formula & space group & functional & result \\
\hline
CaY$_2$S$_3$ & P-3m1, trigonal & r²SCAN & unscreened plasma energy of free electrons 3.51 eV; least unscreened plasma energy over polarisations 1.77 eV; lowest plasmon 2.57 eV; width of clear window above plasmon 1.23 eV; plasmonic quality −ε1/ε2 at 633 nm 1.5; sunlight absorbed by an opaque piece 39 % \\
ZrTiPd$_4$ & Cmcm, orthorhombic & r²SCAN & unscreened plasma energy of free electrons 2.67 eV; least unscreened plasma energy over polarisations 2.31 eV; lowest plasmon 10.62 eV; sunlight absorbed by an opaque piece 46 %; daylight through a 10 nm film 21 %; width of hyperbolic range 0.00 eV \\
La$_6$RuIr$_2$Cl$_3$ & C2/m, monoclinic & r2SCAN+rVV10 & unscreened plasma energy of free electrons 2.54 eV; least unscreened plasma energy over polarisations 0.74 eV; lowest plasmon 10.96 eV; sunlight absorbed by an opaque piece 60 %; daylight through a 10 nm film 47 %; width of hyperbolic range 0.08 eV \\
Sr$_2$CaPd & Cmcm, orthorhombic & r²SCAN & unscreened plasma energy of free electrons 2.29 eV; least unscreened plasma energy over polarisations 1.81 eV; lowest plasmon 5.65 eV; plasmonic quality −ε1/ε2 at 633 nm 1.1; sunlight absorbed by an opaque piece 36 %; daylight through a 10 nm film 55 % \\
Mg$_2$Ru$_2$Ga & P4/mbm, tetragonal & r²SCAN & unscreened plasma energy of free electrons 3.28 eV; least unscreened plasma energy over polarisations 2.82 eV; lowest plasmon 14.47 eV; plasmonic quality −ε1/ε2 at 633 nm 0.03; sunlight absorbed by an opaque piece 45 %; daylight through a 10 nm film 27 % \\
TiMnRuIr & F-43m & r²SCAN & unscreened plasma energy of free electrons 3.86 eV; lowest plasmon 10.79 eV; sunlight absorbed by an opaque piece 42 %; daylight through a 10 nm film 12 %; mean interband ε2 from 800 to 2500 nm 28 \\
Ba$_3$Ga$_2$Ge$_3$ & Cmcm, orthorhombic & r²SCAN & unscreened plasma energy of free electrons 1.87 eV; least unscreened plasma energy over polarisations 1.19 eV; lowest plasmon 10.86 eV; sunlight absorbed by an opaque piece 53 %; daylight through a 10 nm film 23 %; width of hyperbolic range 0.00 eV \\
Y$_2$ScPtGa$_3$Ge$_2$ & Amm2, orthorhombic & r²SCAN & unscreened plasma energy of free electrons 3.35 eV; least unscreened plasma energy over polarisations 3.11 eV; lowest plasmon 15.11 eV; sunlight absorbed by an opaque piece 47 %; daylight through a 10 nm film 21 %; width of hyperbolic range 0.00 eV \\
Ca$_2$LaZn & I4/mmm, tetragonal & r²SCAN & unscreened plasma energy of free electrons 2.24 eV; lowest plasmon 10.37 eV; plasmonic quality −ε1/ε2 at 633 nm 0.80; sunlight absorbed by an opaque piece 37 %; daylight through a 10 nm film 43 %; width of hyperbolic range 0.00 eV \\
Rh$_2$Zn$_2$Al$_7$ & C2/m, monoclinic & r²SCAN & unscreened plasma energy of free electrons 4.22 eV; least unscreened plasma energy over polarisations 3.63 eV; lowest plasmon 17.56 eV; sunlight absorbed by an opaque piece 37 %; daylight through a 10 nm film 14 %; width of hyperbolic range 0.00 eV \\
La5NiZn2 & Pbam & r²SCAN & unscreened plasma energy of free electrons 1.97 eV; least unscreened plasma energy over polarisations 1.56 eV; lowest plasmon 11.26 eV; plasmonic quality −ε1/ε2 at 633 nm 0.28; sunlight absorbed by an opaque piece 38 %; daylight through a 10 nm film 23 % \\
Y$_5$RhPd$_2$ & Pbam, orthorhombic & r²SCAN & unscreened plasma energy of free electrons 2.54 eV; least unscreened plasma energy over polarisations 2.06 eV; lowest plasmon 11.84 eV; plasmonic quality −ε1/ε2 at 633 nm 0.37; sunlight absorbed by an opaque piece 43 %; daylight through a 10 nm film 38 % \\